{"compound": "Rh(CH₂CHCH₂)(CO)₂* → Rh(CO)₂* + CH₂CHCH₂* step on Si-terminated RhSi(011), MnP prototype, with b < a < c", "method": "harmonic transition-state theory on r2SCAN+rVV10//rev-vdW-DF2", "remark": "the same calculation in rev-vdW-DF2 missed its lab check on barriers", "log10 of the forward rate constant in s⁻¹ (200 °C)": 12.0, "log10 of the forward rate constant in s⁻¹ (300 °C)": 12.3, "log10 of the forward rate constant in s⁻¹ (400 °C)": 12.5, "log10 of the backward rate constant in s⁻¹ (300 °C, per site at unit coverages)": 6.6, "log10 of the reaction probability per collision from the gas (300 °C)": 0.0}
{"compound": "amorphous InGaZnO_x (In/Ga/Zn molar ratio 1/1/2)", "system": "18 In atoms, defect-free, quenched sample 5", "method": "r2SCAN with semicore states", "remark": "such values missed their lab check, which had only other elements; a learned potential made the glass", "mean size of the quadrupole coupling C_Q of ¹¹⁵In (over all) [MHz]": 244, "mean size of the quadrupole coupling C_Q of ¹¹⁵In (over the 11 bonded to 5 O) [MHz]": 261, "mean size of the quadrupole coupling C_Q of ¹¹⁵In (over the 6 bonded to 6 O) [MHz]": 233}
{"compound": "product complex of the gas-phase reaction Si(CH3)3(NHSi(CH3)3) + Si(OH)2(OSiH3)2 → Si(CH3)3(OSi(OH)(OSiH3)2) + Si(CH3)3(NH2)", "system": "singlet; second reactant: a molecular model of a geminal silanol; surface modeled: silica", "method": "r2SCAN-D4//ωB97X-D3(BJ)", "remark": "not checked against measurements", "enthalpy at 298 K relative to the separated reactants [kJ/mol]": -106.4}
{"compound": "pristine α-Al₂O₃(0001)", "system": "ordered monolayer of the carboxylic acid C7H6O2 (R-COOH → RCOO* + H*, R = phenyl, H* on a surface anion), 3.41 molecules per nm², 2 per cell", "method": "r2SCAN+rVV10 on rev-vdW-DF2 geometries", "remark": "this kind of calculation missed its lab check; such changes were mostly too negative", "change in work function on coating (the step in the vacuum level, with no band bending) [eV]": -1.24}
{"compound": "[RuF(OH)₂(H₂O)₃] in water", "system": "octahedral, doublet", "method": "ωB97M-V/SMD//B3LYP-D4 with no outer waters", "Wiberg bond order from Ru to F": 0.36, "lowest Wiberg bond order from Ru to hydroxide": 0.60, "highest Wiberg bond order from Ru to hydroxide": 0.66, "lowest Wiberg bond order from Ru to water": 0.24, "highest Wiberg bond order from Ru to water": 0.30}
{"compound": "gas-phase reaction Si(NMe2)3(NEt2) → Si(NHEt)(NMe2)3 + C2H4", "method": "r2SCAN-D4//PBE0-D3(BJ)", "remark": "not checked against measurements", "activation enthalpy at 298 K (one step) [kJ/mol]": 275.0}
{"compound": "Mo(110) surface with a 1/2 ML (2×1) oxygen overlayer in threefold sites", "system": "Mg atom (bonded to 6 C, and to 2 O of the surface) of intact adsorbed MgCp2, coverage 0.89 per nm²", "method": "PBEsol ΔSCF on r2SCAN+rVV10 geometries", "remark": "its lab check passed, but had no case like this; partly dissociated, with a bond stretched by over 18%; its calibration, in a metal, may not carry over", "core-level Mg 2p3/2 binding energy (from the Fermi level, calibrated to one measured line) [eV]": 50.48}
{"compound": "monoclinic Ga₂O₃", "system": "point defect N_O, charge 0, spin 1/2, on the O site with 3 Ga at a mean 1.87 Å, about Cs symmetry, nucleus: O with 3 Ga at 1.85 to 1.96 Å, 2.68 Å from the atom with the most spin", "method": "HSE06", "principal ¹⁷O hyperfine value (smallest in size) [MHz]": -11.0, "principal ¹⁷O hyperfine value (middle in size) [MHz]": -11.0, "principal ¹⁷O hyperfine value (largest in size) [MHz]": -37.7, "core-polarization part of the isotropic ¹⁷O hyperfine coupling [MHz]": 7.21}
{"compound": "lone nickel (Ni) atom on free-standing pristine monolayer h-BN, lattice stretched 6% in both in-plane directions", "method": "r2SCAN+rVV10", "remark": "not checked against measurements", "barrier to pass through the sheet from where it lands [eV]": 1.92}
{"compound": "monoclinic HfO2", "space_group": "P21/c", "system": "As on O's site, charge -1, on the O site with 3 Hf at 2.04 to 2.14 Å", "method": "r2SCAN", "Bader charge of O (mean over 2 atoms 2.9 Å from the defect's centre) [e]": -1.35, "Bader charge of O (one atom 3.0 Å from the defect's centre) [e]": -1.30, "Bader charge of Hf (one atom 3.1 Å from the defect's centre) [e]": 2.63, "Bader charge of O (one atom 3.1 Å from the defect's centre) [e]": -1.35, "Bader charge of O (mean over 2 atoms 3.2 Å from the defect's centre) [e]": -1.30, "Bader charge of O (one atom 4.7 Å from the defect's centre) [e]": -1.30}
{"compound": "gas-phase reaction SiF3(dmp) → SiF3 + dmp", "system": "dmp: 3-dimethylaminopropyl", "method": "PBE0-D3(BJ)", "remark": "not checked against measurements", "bond dissociation enthalpy at 298 K [kJ/mol]": 414.1, "reaction entropy at 298 K and 1 bar [J/(mol K)]": 221}
{"compound": "Ti(OiPr)4 adsorbed on β-Si3N4(0001) with 6.0 NH2 and 6.0 NH per nm²", "system": "coverage 0.67 per nm², intact", "method": "ωB97M-V//r2SCAN+rVV10", "remark": "not checked against measurements", "adsorption energy (negative if bound) [eV]": -1.22}
{"compound": "uptake of dissolved C₃H₃NS by the aqueous [Cu(H₂O)₄]⁺ cation to form [Cu(C₃H₃NS)(H₂O)₃]⁺ with loss of one H₂O", "system": "ligand, in any protonation state: thiazole", "method": "ωB97M-V/SMD//B3LYP-D4 with 12 explicit outer waters plus a DLPNO-CCSD(T) correction found without them", "remark": "the same calculation in ωB97M-V/SMD missed its lab check; the method's mean absolute error on like measurements is 2.3 log units", "log10 of the binding constant at 25 °C": 6.2}
{"compound": "Ta(CH₃CH(CH₂)CH₃)(CH₃)₃Cl* → Ta(CH₃C(CH₂)CH₃)(CH₃)₃Cl* + H* on the Al-terminated Al₃Ta(110) surface", "method": "r2SCAN+rVV10//rev-vdW-DF2", "remark": "the same calculation in rev-vdW-DF2 missed its lab check; further bonds break past the saddle", "activation barrier from the adsorbed reactant [eV]": 1.05}
{"compound": "the gas-phase reaction B(NEt2)3 + H2O → B(NEt2)2(OH) + HNEt2", "method": "transition-state theory on PBE0-D3(BJ)", "remark": "not checked against measurements; the barrier from the reactants' complex may be much higher", "log10 of the rate per molecule in s⁻¹ under 100 Pa of the co-reactant (200 °C)": -8.5, "log10 of the rate per molecule in s⁻¹ under 100 Pa of the co-reactant (300 °C)": -6.5, "log10 of the rate per molecule in s⁻¹ under 100 Pa of the co-reactant (400 °C)": -5.1}
{"compound": "reaction Si(CH3)3(N(C(CH3)(NCH3))(CH3))* → Si(CH3)2(N(C(CH3)(NCH3))(CH3))* + CH3* on Ru(0001)", "method": "rev-vdW-DF2", "Si-C distance in the transition state (breaking bond) [Å]": 1.99, "magnitude of the transition state's imaginary frequency (rigid slab) [cm-1]": 184, "net Bader charge on the adsorbate in the transition state [e]": -0.30, "zero-point correction to the forward barrier [eV]": -0.03}
{"compound": "InGaZnO₄ in a low-density amorphous state at 5.24 g/cm³", "system": "Ga atom (bonded to 4 O at 1.82 to 1.86 Å), defect-free, quenched sample 4", "method": "r2SCAN with semicore states", "remark": "such values missed their lab check; a learned potential made the glass", "quadrupole coupling C_Q of ⁷¹Ga [MHz]": 18.6}
{"compound": "Al(C2H5)2(dmap) adsorbed on Al-terminated θ-CuAl2(001)", "system": "dmap: 1-dimethylamino-2-propoxide", "method": "rev-vdW-DF2", "remark": "this method missed its lab check on binding energies", "harmonic free energy of adsorption at 10 Pa (200 °C) [eV]": -0.32, "harmonic free energy of adsorption at 10 Pa (300 °C) [eV]": -0.02, "harmonic free energy of adsorption at 10 Pa (400 °C) [eV]": 0.28}
{"compound": "bare TiN(100)", "system": "surface Ti atom (bonded to 5 N, and to O of the adsorbate; 0.2 Å above the adsorbate-free surface's top heavy atom; one of 2 alike) beside reacted H2O2 (split into 2 × OH (on Ti)), coverage 0.86 per nm²", "method": "PBEsol ΔSCF on r2SCAN+rVV10 geometries", "remark": "its lab check passed, but had no case like this; its calibration, in a metal, may not carry over; other products may be lower", "core-level Ti 2p3/2 binding energy (from the Fermi level, calibrated to one measured line) [eV]": 455.47}
{"compound": "L12 LuPt3", "space_group": "Pm-3m", "system": "r2SCAN structure", "method": "HSE06 + Boltzmann transport with a constant mean free path", "remark": "the same calculation in r2SCAN missed its lab check", "ordinary weak-field Hall coefficient at 295 K (negative if electron-like) [×10⁻¹⁰ m³/C]": 3.13}
{"compound": "enargite-type Cu₃SbS₄", "system": "r2SCAN structure, axes c < b < a", "method": "PBEsol", "remark": "its Fermi surface is small, so slight doping could change this greatly; it has a gap, or nearly one, in some functional, so may be no metal", "product ρλ of resistivity and mean free path (constant mean free path, along a) [×10⁻¹⁶ Ω m²]": 176, "product ρλ of resistivity and mean free path (constant mean free path, along b) [×10⁻¹⁶ Ω m²]": 288, "product ρλ of resistivity and mean free path (constant mean free path, along c) [×10⁻¹⁶ Ω m²]": 330, "product ρλ of resistivity and mean free path (constant mean free path, from the conductivity's mean over directions) [×10⁻¹⁶ Ω m²]": 246}
{"compound": "a-InGaO (In:Ga = 1:1)", "system": "O atom (bonded to 3 In and 1 Ga; 3.66 Å from the defect) at an O vacancy (charge +2; the missing O was bonded to 3 In; nearest metals In at 1.9 Å, In at 2.3 Å, In at 2.4 Å, In at 3.1 Å and Ga at 3.2 Å)", "method": "LAK on r2SCAN geometries", "remark": "such values missed their lab check; a learned potential made the glass", "quadrupole coupling C_Q of ¹⁷O [MHz]": 3.08}
{"compound": "clean W(110) surface", "system": "HfCl4 adsorbed on a full inhibitor layer of benzaldehyde (bound by benzaldehyde → C7H5O* + ½ H2; 2.0 per nm²), 1.48 nm² cell", "method": "transition-state theory on r2SCAN+rVV10", "remark": "not checked against measurements; the inhibitors move aside, over an unknown barrier; with estimated vibrations", "Arrhenius activation energy of molecular desorption (250 °C) [eV]": 1.56, "log10 of the prefactor of molecular desorption in s⁻¹ (250 °C)": 18.3, "log10 of the rate constant of molecular desorption in s⁻¹ (150 °C)": -0.2, "log10 of the rate constant of molecular desorption in s⁻¹ (250 °C)": 3.3, "log10 of the rate constant of molecular desorption in s⁻¹ (350 °C)": 5.7}
{"compound": "Na + Cu system (two neutral atoms in free space)", "system": "lowest electronic state found, relative to the separate atoms", "method": "scalar-relativistic PBE0", "remark": "not checked against measurements", "interaction energy (1 Å apart) [eV]": 49.28, "interaction energy (1.1 Å apart) [eV]": 30.07, "interaction energy (1.2 Å apart) [eV]": 18.61, "interaction energy (1.3 Å apart) [eV]": 11.67, "interaction energy (1.4 Å apart) [eV]": 7.337, "interaction energy (1.5 Å apart) [eV]": 4.543}
{"compound": "single Al-for-Co substitution 3.8 Å under the mixed Co–Si termination of CoSi₂(110)", "method": "BEEF-vdW on rescaled rev-vdW-DF2 geometries", "remark": "the same calculation in rev-vdW-DF2 missed its lab check on pure metals", "substitution energy (Al taken from solid Al, Co returned to ferromagnetic solid Co) [eV]": 2.24}
{"compound": "the gas-phase dissociative ionization e⁻ + WO2(OH)(OtBu) → WO2(OtBu) + OH⁺ + 2 e⁻", "method": "B2GP-PLYP-D3(BJ)//ωB97X-D3(BJ)", "remark": "not checked against measurements", "thermochemical threshold energy at 0 K [eV]": 18.09}
{"compound": "Rh", "space_group": "#225", "system": "I trapped at a vacancy, vacancies in equilibrium, under 1 bar of I2, if no compound forms", "method": "PBEsol on rescaled r2SCAN geometries", "remark": "not checked against measurements", "log10 of the solubility in I atoms per host atom (100 °C)": -34.3, "log10 of the solubility in I atoms per host atom (400 °C)": -21.1, "log10 of the solubility in I atoms per host atom (800 °C)": -14.8}
{"compound": "aqueous cleavage of the Si-O bond of Si(CH3)3-OSi(OH)3 (a cluster model of a silylated oxide or low-k film) by water", "system": "3 further explicit waters, in pure water, direct path with no adduct", "method": "LC-ωPBE-D3(BJ)/SMD//B3LYP-D4", "remark": "this method missed its lab check; the change with temperature is unreliable", "log10 of the Eyring rate per bond in s⁻¹ (80 °C, in pure water)": -10.5, "log10 of the Eyring rate per bond in s⁻¹ (160 °C, in pure water)": -7.7}
{"compound": "CH3CHNCH3 adsorbed on Al/Sc-terminated Al3Sc(111)", "method": "optB88-vdW//rev-vdW-DF2", "remark": "the same calculation in rev-vdW-DF2 missed its lab check on binding energies", "harmonic free energy of adsorption at 10 Pa (200 °C) [eV]": -0.44, "harmonic free energy of adsorption at 10 Pa (300 °C) [eV]": -0.15, "harmonic free energy of adsorption at 10 Pa (400 °C) [eV]": 0.13}
{"compound": "CH₃C(O)CC(CH₃)O on Al/Rh-terminated RhAl(110)", "method": "rev-vdW-DF2", "remark": "this method missed its lab check", "formation energy (against CH4(g), H2O(g) and H2(g)) [eV]": 4.33}
{"compound": "wurtzite AlN", "system": "point defect Siᵢ", "method": "r2SCAN", "remark": "the guest may have taken a host atom's site", "Bader charge of the Si atom (defect charge +4) [e]": 3.13}
{"compound": "amorphous SiO₂ with 4.1 OH/nm²", "system": "reaction O-H* + Zr(NMe2)4 → O-Zr(NMe2)3* + HNMe2 (Zr(NMe2)4 = tetrakis(dimethylamido)zirconium) at a full inhibitor layer of (dimethylamino)trimethylsilane (bound by SiMe3(NMe2) + H* → SiC3H9* + C2H7N; 2.8 per nm²), 1.45 nm² cell, gas at 10 Pa", "method": "transition-state theory on optB88-vdW//r2SCAN+rVV10", "remark": "not checked against measurements; one patch of a glass that a learned potential made; the slab has a lower form; with estimated vibrations", "log10 of the net rate per site in s⁻¹, ignoring competing reactions (150 °C)": -13.4, "log10 of the net rate per site in s⁻¹, ignoring competing reactions (250 °C)": -12.1, "log10 of the net rate per site in s⁻¹, ignoring competing reactions (350 °C)": -11.1}